DFT results

RbCuTiN2 (space group P-4m2) / PBEsol / mean atomic volume: 16.3 A^3/atom
Cr2AlO4 (space group I41/amd) / PET-OMat-S (machine-learned potential) (remark: doubtful) / lowest q = 0 optical phonon frequency ν_opt (minus sign if imaginary): 170.2 cm-1
PdNiSi2 (space group P21/m) / PBE / mean atomic volume: 13.7 A^3/atom
MnFe2PdNi12 (space group R-3m) / r2SCAN / ΔEf: -0.10 eV/atom
FeTa2O6 (space group P42/mnm), spins ferromagnetic / PBEsol+U / largest atomic spin magnetic moment: 3.475 Bohr magnetons [experimental value: FeTa2O6 (P42/mnm): ordered moment 4.08 μB (for Fe)]
Ta3NbO10 (space group Pm) / PBE / CBM effective mass: 0.60 m_e
WMo (space group P2/m), +2% biaxial strain in the (001) plane / LDA / density of states within about 0.2 eV of the Fermi energy: 0.545 states/eV per atom
ordered Ge0.5Si2.5N4 (space group Pm), uniaxial strain ε = -1% along [010] / r2SCAN / largest N–ligand distance in the first coordination shell: 1.829 Å / mean lateral strain ε_lat: 0.172 %
SrAl2HfO6 (space group I-42m) / r2SCAN / mean atomic volume: 10.1 A^3/atom
ordered Sn0.5Si0.5O2 (space group F-43m) / PBE / CBM effective mass: 0.46 m_e
HfTe2 (hafnium ditelluride) (space group P-3m1) / optB88-vdW / lowest q = 0 optical phonon frequency ν_opt (minus sign if imaginary): 77.87 cm-1
ordered SnS0.5Se0.5 (space group R-3m), (11-20)-plane biaxial strain: -0.5% / PBE / calculated Eg: 0.00 eV